CHCNCH_ads on iridium (111) by r²SCAN+rVV10//rev-vdW-DF2 (remark: the same calculation in rev-vdW-DF2 missed its lab check) -> formation energy (against CH4(g), NH3(g) and H2(g)) 4.18 eV
O-precovered Rh(111) (6.0 O per nm²) with adsorbed CHCHCHC, simulation cell of 1.01 nm² in the surface plane by r²SCAN+rVV10//rev-vdW-DF2 (remark: the same calculation in rev-vdW-DF2 missed its lab check on clean surfaces; the slab's lower magnetic state isn't used) -> formation energy (against CH4(g) and H2(g)) 5.11 eV, change in adsorption energy from the clean surface (positive if weaker) 1.10 eV